Calculated properties

MACE-MPA-0 (machine-learned potential) predicts that titanium arsenide [P213, no. 198] has a volume of 16.0 Å3/atom.